Calculated properties

At the ωB97M-V//r2SCAN+rVV10 with a CCSD(T) cluster correction level, the reaction O-H* + ZnEt2 → O-ZnEt* + C2H6 (first ligand exchange) on β-Si3N4(0001) substrate with reactive-site densities of 6.0 OH/nm² and 6.0 NH/nm² (surface cell area 1.50 nm²) (remark: not checked against measurements) shows an energy of adsorption before reaction, with negative values for bound states of -0.68 eV, an energy change on going from the separated reactants to the separated products of -1.34 eV, an E(adsorbed products) − E(separated reactants), before desorption of -1.66 eV and a desorption energy of the gaseous product of 0.32 eV.

According to r2SCAN+rVV10, the reaction GeH3SiH3(g) → GeH2SiH3* + H* (dissociative adsorption) at the two atoms of one dimer (bare Si and bare Si) on otherwise chlorine-terminated Si(001)-2×1 surface (2.36 nm² surface cell) (remark: not checked against measurements) has an energy change on reactant adsorption (adsorbed minus separated) of -0.79 eV and a ΔE_rxn (separated reactants → product) of -2.64 eV.

According to r2SCAN+rVV10, the etch step (*Ge)3GeF + HCl(g) → (*Ge)2GeClF + *GeH (HCl breaking the Ge-Ge back bond) on Ge(111) with a full layer of F, one on each top Ge atom (surface unit cell of 1.25 nm²) (remark: not checked against measurements) has an energy of adsorption before the reaction step (negative if bound) of -0.17 eV and a ΔE from the separated reactants to the product of 0.20 eV.

At the ωB97M-V//r2SCAN+rVV10 level, the reaction O-Mn(iPr-amd)* + H2S → O-Mn(SH)* + HiPr-amd (co-reactant's ligand exchange; following O-H* + Mn(iPr-amd)2 → O-Mn(iPr-amd)* + HiPr-amd; the grafted Mn is bonded to one O and one OH of the surface; iPr-amd = N,N'-diisopropylacetamidinato) on hydroxylated α-cristobalite SiO2(101) with 4.9 single silanols per nm² (surface cell area 1.63 nm²) (remark: not checked against measurements) shows an energy of adsorption before reaction, with negative values for bound states of -0.42 eV, an energy change on going from the separated reactants to the separated products of 0.41 eV, an overall reaction energy at the best site found, separated reactants to separated products of 0.22 eV, an E(adsorbed products) − E(separated reactants), before desorption of -1.47 eV and a desorption energy of the gaseous product of 1.88 eV.